First-principles data

| Compound | Space group | Case | Theory | Remark | Result |
|---|---|---|---|---|---|
| β-ZrF4(-111) | - | ligand transfer F* + Al(CH3)3 → CH3* + AlF(CH3)2, which hands CH3 to a top Zr atom (originally bonded to 6 F), 1.80 nm² cell | r2SCAN+rVV10 | this method missed its lab check on barriers; a higher saddle may lie on the way; a lower path may exist; a more strongly bound state lies off this path | overall barrier including desorption (largest rise from any state to a later one) 1.57 eV |
| [WO3Cl2]³⁻ in aqueous solution | - | trigonal bipyramidal, doublet | ωB97M-V/SMD//B3LYP-D4 with no outer waters | - | WBI(W–Cl) 0.45; Wiberg bond order, W–oxo (minimum) 1.15; greatest Wiberg BO of any W–oxo bond 1.30 |
| theta-Al2O3 | C2/m | Mg on Al's site next to Si on Al's site, charge -1, spin 1/2, on the Al site with 4 O at a mean 1.77 Å and the Al site with 6 O at a mean 1.93 Å, about C1 symmetry, nucleus: Al with 6 O at 1.82 to 2.05 Å, 3.31 Å from the atom with the most spin | r2SCAN on HSE06 geometries | this charge is never the stable one; the isotropic part lacks core polarization | ²⁷Al isotropic hyperfine coupling constant 77.5 MHz; b(²⁷Al) = (A∥ − A_iso)/2 3.59 MHz |
| reactant complex (RC) of RuOF4 + HN(CH3)2 → RuO(N(CH3)2)F3 + HF, a gas-phase protolysis | - | singlet | PBE0-D3(BJ)//ωB97X-D3(BJ) | not checked against measurements | enthalpy minus the summed enthalpies of the isolated reactants, all at 298 K -120.3 kJ mol⁻¹ |
| the reaction Zr(C2H5)F3* → ZrF3* + C2H5* on D023-ZrAl3(110) | - | - | non-spin-polarized r2SCAN+rVV10//rev-vdW-DF2 in VASP | the same calculation in rev-vdW-DF2 missed its lab check; these minima needn't be the lowest | ΔE‡_fwd relative to the local minimum adjoining the TS on the reactant side 1.018 eV; barrier of the reverse reaction from the nearest minimum on the product side of the transition state 0.363 eV |
| clean W(110) | - | surface W atom (bonded to H and 10 W, and to C of the adsorbate; level with the adsorbate-free surface's top heavy atom; one of 5 alike) beside the adsorbed product of the step AlMe* → Al* + Me* (earlier: AlMe3 monomer dissociates at its bond to Me, then the fragment gives Me to the face), coverage 0.88 per nm² | r2SCAN on r2SCAN+rVV10 geometries | the product may have lower forms | ground-state Bader charge of W 0.11 e; Bader charge on W in the core-hole state, including the charge of the hole -0.47 e |
| NiSi2 | - | open step along [11-2] on the (111) surface, fluorite structure, unreconstructed, terrace ending in a whole Si-Ni-Si layer, one layer high, from the vicinal (597) surface with terraces 13.3 Å wide, third lowest-energy edge termination in PBEsol at midway chemical potentials, whose least coordinated atom is Ni with 4 neighbours, with 1 fewer Si atom per period than the crystal and its terraces would have | r2SCAN+rVV10 on rescaled PBEsol geometries | rough, as it depends on the slab's thickness; such dipoles came out smaller than the few measured ones | electric dipole moment of one repeat length of step (positive for work function change ΔΦ < 0) 0.011 D |
| an extra Cl atom in amorphous W2C | - | in one cell, at the highest saddle of the easiest endless path, with nearby atoms W 2.28, W 2.35, W 2.35, W 2.40, C 2.41, C 2.48, W 2.88 Å away, without zero-point energy | DFT (r2SCAN) | not checked against measurements; a site's energy may be too low, if the glass itself settled; a most stable site has a host atom moved to another place, and a lower one may have been missed; for H in metallic glasses such barriers are mostly above the measured ones; a learned potential made the glass | diffusivity activation energy (Ea) 3.82 eV |
| amorphous HfO2/monolayer WSe2 stack | - | O atom (bonded to 2 Hf at 1.92 to 2.00 Å with an angle of 102°; 3.3 Å from the defect's centre; 1.4 Å into the amorphous HfO2 from the interface) at an O vacancy with added H (charge +1; 1.9 Å into the amorphous HfO2 from the interface) in a stack | PBEsol ΔSCF on HSE06+D3(BJ) geometries | atoms' shifts narrowly missed their lab check; one small model of the interface | O 1s CLS vs. mean BE inside defect-free a-HfO2 -0.58 eV; initial-state term of the O 1s XPS chemical shift, measured from the mean peak position within the amorphous HfO2 layer of the model without the defect -0.50 eV; core-hole screening part of the oxygen 1s XPS peak shift from the mean position inside the defect-free amorphous HfO2 layer -0.08 eV |
| Janus monolayer of NbOFCl (NbOI2-type) with F facing up and Cl facing down | - | in a form with no polar shift, on its own relaxed lattice | r2SCAN+rVV10 | not checked against measurements | energy difference ΔE (this structure minus the polar one) 6.47 meV per 8-atom cell |
| HCOOH* decomposition to HCOO* + H* over Rh(111) in the presence of coadsorbed ethylcyclopentadienyl (EtCp) at 1.9 nm⁻² | - | 1.57 nm² cell | harmonic transition-state theory on RPBE//rev-vdW-DF2 | - | base-10 logarithm of the per-site reverse rate constant in s⁻¹ at 300 °C and unit coverages 5.7 |
| short-circuited metal-insulator-metal stack (metal: Mo(110), insulator: wurtzite Al0.67Sc0.33N(0001)) | - | 8 cation planes thick, ordered alloy with zigzag chains of the rarer cation, bcc Mo strained to fit the film, abrupt single-domain model, with W in place of the metal of the electrode's first plane at its top interface, polarized away from the top interface, planes counted from the interface that the polarization points away from | r2SCAN+rVV10 | not checked against measurements | polar cation–anion offset (out of plane, cation plane no. 1) 0.54 Å; polar cation–anion offset (out of plane, cation plane no. 2) 0.52 Å; polar cation–anion offset (out of plane, cation plane no. 3) 0.52 Å; polar cation–anion offset (out of plane, cation plane no. 4) 0.52 Å; polar cation–anion offset (out of plane, cation plane no. 5) 0.52 Å; polar cation–anion offset (out of plane, cation plane no. 6) 0.52 Å |
| insertion reaction BBr3 + SiF2 → BBr2SiBrF2 in the gas phase | - | - | ωB97X-D3(BJ) | - | change in entropy from reactants to products at 298 K and 1 bar -153.2 J/(mol K); ZPE contribution to the enthalpy of reaction 7.7 kJ mol⁻¹ |
| amorphous In-Ga-Zn oxide (In:Ga:Zn = 2:1:3) | - | O atom (bonded to 2 Ga and 2 Zn; 3.30 Å from the defect) at an O vacancy (charge 0; the missing O was bonded to 1 In, 1 Ga and 1 Zn; nearest metals Ga at 1.7 Å, Zn at 1.7 Å, In at 2.2 Å, In at 3.0 Å and Zn at 3.3 Å) | HSE06 on r2SCAN geometries | such values missed their lab check; a learned potential made the glass | ¹⁷O NMR quadrupolar coupling parameter C_Q -2.76 MHz |
| substitutional In on an Hf site near the amorphous HfO2/amorphous InGaZnO4 interface | - | 0.4 Å into the amorphous HfO2 from interface 1, at a site bonded to 6 O | hybrid DFT (HSE06) | one site in one model; includes a wider rearrangement of the stack; involves a charge at which the stack's own anions bond to each other; not converged with the cell's size; this method missed its lab check; includes rebonding | configuration-coordinate difference ΔQ between the +1 and -1 charge states 22.3 amu^½ Å |
| CH3O adsorbed on Al/Cu-terminated θ-CuAl2(101) | - | - | r2SCAN+rVV10//rev-vdW-DF2 | the same calculation in rev-vdW-DF2 missed its lab check | formation energy E_f with respect to gaseous CH4, H2O and H2 -0.11 eV |
| the gas-phase protolysis NbCl4F + HF → NbCl3F2 + HCl | - | - | transition-state theory with Eckart tunneling on CCSD(T)//ωB97X-D3(BJ) | the same calculation in ωB97M-V missed its lab check on rates; its basis overbinds saddles with such heavy atoms, so the barrier is probably too low | log10 k at 100 °C (high-pressure limit, k in cm³ molecule⁻¹ s⁻¹) -14.2; log10 k at 200 °C (high-pressure limit, k in cm³ molecule⁻¹ s⁻¹) -13.9; log10 k at 300 °C (high-pressure limit, k in cm³ molecule⁻¹ s⁻¹) -13.6; log10 k at 400 °C (high-pressure limit, k in cm³ molecule⁻¹ s⁻¹) -13.5 |
| amorphous indium-gallium oxide (1:1 In:Ga) | - | O atom (bonded to 3 In; 3.49 Å from the defect) at an O vacancy with one H 3.7 Å away (charge -1; as H on metal; the missing O was bonded to 1 In and 2 Ga; the metals nearest to the vacant site are In at 1.5 Å, In at 2.0 Å, In at 2.4 Å, In at 3.3 Å and Ga at 3.3 Å) | LAK on r2SCAN geometries | such values missed their lab check; a learned potential made the glass; it may ionize in a larger cell; metals trap two of the electrons, and in HSE06 such forms are almost never as stable as charge +1 | ¹⁷O NMR quadrupolar coupling parameter C_Q 5.17 MHz |
| clean Co(0001) | - | O atom (bonded to 2 O) of intact adsorbed O3, coverage 1.19 per nm² | PBEsol ΔSCF on r2SCAN+rVV10 geometries | not checked against measurements; at best metastable, as a reacted form is lower | core-level O 1s binding-energy shift (relative to O bonded to 2 O in gaseous O3, after adding the adsorbate-free surface's work function) -9.34 eV |
| dissociation of I from adsorbed SiIOC(CH3)(CHC(CH3)(O)), leaving SiOC(CH3)(CHC(CH3)(O))* with I* also adsorbed, on the Co/Si-terminated (110) facet of CoSi2 | - | - | rev-vdW-DF2 | DFT didn't follow the whole path | Si-I separation at the saddle point for the dissociating bond 2.72 Å; magnitude of the imaginary frequency at the transition state in the rigid-slab approximation 36 cm-1; Q_ads^TS (Bader, net) -1.29 e; zero-point vibrational energy correction to the forward reaction barrier -0.01 eV |
| unpassivated (001) face of β-Mo2N | - | ordered monolayer of the carboxylic acid C13H26O2 (R-COOH → RCOO* + ½ H2, R = dodecyl), 3.69 molecules per nm², 2 per cell | rev-vdW-DF2 | not checked against measurements; r2SCAN+rVV10's magnetism here may be an artefact | bare-substrate work function 4.14 eV |
| amorphous SnO2 | - | one Kr atom | r2SCAN on r2SCAN+rVV10 geometries | not checked against measurements; a learned potential made the glass | insertion energy at the most favorable site (from the gas phase, negative when bound, median across 5 cells) 2.74 eV |
| amorphous gallium-zinc oxide (5:1 Ga:Zn) | - | Ga atom (bonded to 4 O; 3.43 Å from the defect) at interstitial H (charge +1; as a hydroxyl; nearest metals Ga at 2.3 Å, Zn at 2.4 Å, Zn at 2.8 Å, Ga at 3.0 Å and Ga at 3.3 Å) | DFT (r2SCAN) | not checked against measurements; a learned potential made the glass; without the cell's charged background, about 0.2 eV higher per unit of positive charge; with the core hole its sign may differ | Ga 1s XPS binding energy shift (initial-state approximation) referenced to the mean of all Ga sites in the defect-free film 0.14 eV; defect-induced initial-state shift in the Ga 1s binding energy of the same atom 0.07 eV |
| InGaZnO4 (amorphous, quench rate = 270 K/ps) | - | O atom (bonded to 1 In and 2 Ga; 3.13 Å from the defect) at an O vacancy (charge +2; the missing O was bonded to 1 In, 1 Ga and 1 Zn; nearest metals Zn at 1.9 Å, In at 2.2 Å, Zn at 2.5 Å, Ga at 3.1 Å and Zn at 3.4 Å) | DFT (r2SCAN) | such values missed their lab check; a learned potential made the glass; includes a lasting rearrangement of the glass; the sign means little, as η is near 1 | ¹⁷O NMR quadrupolar coupling parameter C_Q -2.68 MHz; EFG asymmetry parameter η 0.94 |